{"formula": "amorphous SiO2 (4.1 F nm⁻²)", "case": "etch step (*O)3SiF + Cl(g) → (*O)2SiClF + *O• (Cl• breaking the Si-O back bond, from the Si side), initial bond lengths at one Si site: Si–F 1.56 Å, Si–O 1.61, 1.62, 1.63 Å, cell area 1.45 nm²", "xc": "HSE06-D3(BJ)//r²SCAN+rVV10 with a CCSD(T) cluster correction", "remark": "this method missed its lab check on barriers; one patch of a glass that a learned potential made; one site of one small amorphous model; semilocal DFT tends to lower or remove radicals' barriers; the surface is metastable, as it has a lower form", "activation barrier (from the adsorbed state) [eV]": 1.60, "reverse barrier (from an intermediate) [eV]": 0.57, "overall barrier (largest rise from any state to a later one) [eV]": 1.60}